{"compound": "MoKCsBr6", "space_group": "F-43m", "method": "PET-OMat-S (machine-learned potential)", "volume [Å³/atom]": 35.7}
{"compound": "AuSbS", "space_group": "C2/m", "method": "rMGGAC", "density of states within about 0.2 eV of the Fermi level [states/eV per atom]": 0.210}